Calculated properties

- C16F8I2 (P21/c), at 2 GPa: r2SCAN+D3(BJ) longest distance from C to its first shell of neighbours 1.411 Å, change in volume -10.91 %